1. Ti3Sn (Cmcm): r2SCAN+SOC density of states within about 0.2 eV of the Fermi level 0.886 states/eV per atom
2. Zn₃PdNi₂Rh₃Al₃ (Imm2, #44): MACE-MPA-0 (machine-learned potential) (remark: doubtful: the cell is unstable against strain in DFT) bulk modulus 168 GPa